1. NbMoCo6 (P-6m2): DFT (r2SCAN) local magnetic moment on Nb -0.29 Bohr magnetons, local magnetic moment on Mo -0.36 Bohr magnetons